Computed values

a single Mo adatom on Si0.5Ge0.5(100)-(2×1), with one H on each dimer atom, including any reaction with the surface; r2SCAN+rVV10 (remark: this method missed its lab check; an atom lies within the surface; it reacts with the surface, and a lower structure may well be missing); adatom binding energy Eb, free-atom reference (positive = bound): 2.35 eV
Bi_1 on Cu(111), unreacted with the surface; DFT-PBEsol (remark: the same calculation in r2SCAN+rVV10 missed its lab check); adatom binding energy Eb, free-atom reference (positive = bound): 3.26 eV
single Sn adatom on bare Ti-terminated TiN(111), unreacted with the surface; r2SCAN+rVV10 (remark: this method missed its lab check; the slab's magnetism may be an artefact); adatom binding energy Eb, free-atom reference (positive = bound): 4.53 eV
single Ta adatom on α-cristobalite SiO2(101) with 4.9 single silanols per nm², unreacted with the surface; r2SCAN+rVV10 (remark: this method missed its lab check; rests on an intact structure that is metastable against reacting with the surface); adatom binding energy Eb, free-atom reference (positive = bound): 1.22 eV